- double perovskite Ca2CoO6Te, (010) surface plane, 11.2 Å film: SevenNet-0 (machine-learned potential) surface energy 1.0 J/m²
- Ta5Pd intermetallic (space group #123): r2SCAN+rVV10 density of states within about 0.2 eV of the Fermi level 0.913 states/eV per atom
- calcium platinum palladium silicide Ca2Pt3PdSi4 (space group #21), neutral palladium-on-calcium antisite defect (PdCa), 30-atom cell: DFT-r2SCAN mean outward shift of the defect site's first shell of neighbours -0.019 Å, largest shift of a host atom 0.151 Å
- Cs2PdBi2 intermetallic (space group #63): DFT-HSE06 theoretical band gap 1.0 eV